We ran PBEsol ΔSCF on r²SCAN+rVV10 geometries on a C atom (in C2H5S; bonded to 3 H and C) of reacted EtSH (split into C2H5S (on Si) and H (on Si)) on clean Si(100)-p(2×2) with buckled dimers (coverage 0.85 per nm²) (remark: its lab check passed, but had no case like this; other products may be lower) and found that its EB(C 1s) (adsorbate-free surface E_vac = 0, calibrated to one experimental line) is 290.02 eV.